Calculated properties

SevenNet-0 (machine-learned potential) run on PbAuF₅ in #2 (remark: doubtful: it relaxed to a cell whose proportions differ from the given one's by over 8%) finished: lowest zone-center optical phonon frequency (negative if imaginary) = 43.94 cm-1
PBEsol run on MgZrCu₄ in #216 finished: calculated E_gap = 0.00 eV
PBE+U run on Ba₂NiFe₂O₆ in #64 finished: a-axis lattice constant = 5.472 Å, lattice constant b = 21.08 Å, length of lattice vector c = 5.885 Å
r²SCAN run on KSrAs in #129 finished: ΔHf = -0.96 eV/atom
HSE06 run on Nb₂CoAl₃ in #166 finished: volume per atom = 14.6 Å³/atom
PBEsol+D3 run on ordered Mg₀.₂₅Hg₀.₅Zn₀.₂₅Te in #160, R3m order with 20% unlike pairs finished: calculated E_gap = 0.25 eV
PBEsol run on KSnTa₂O₆ in #225 finished: ΔHf = -2.43 eV/atom
r²SCAN run on PtAg₃ in #221 finished: average band velocity magnitude at EF = 9.475 10⁵ m/s, Voigt–Reuss–Hill shear modulus = 37.30 GPa, Young's modulus (Voigt–Reuss–Hill average) = 102.5 GPa, C11 = 162.6 GPa, C12 = 121.7 GPa, C44 = 55.74 GPa
HSE06+D3(BJ) run on C₁₁H₂₀As₂O₃ in #1 finished: calculated Eg (direct) = 4.201 eV
r²SCAN run on Sr₃C in #67, at 1.5 GPa finished: volume per atom = 33.5 Å³/atom
evGW0@PBEsol run on PtS2 in R-3m, at 6 GPa finished: calculated Eg (direct) = 1.731 eV
r²SCAN run on Sn2GeSiO8 in I-4 finished: mass per unit volume = 6.401 g cm⁻³, mean nearest-neighbour (NN) spacing = 1.778 Å, a-axis lattice constant = 4.745 Å, length of lattice vector c = 10.74 Å, mean bond length between the Sn site and its 8 nearest neighbours = 2.202 Å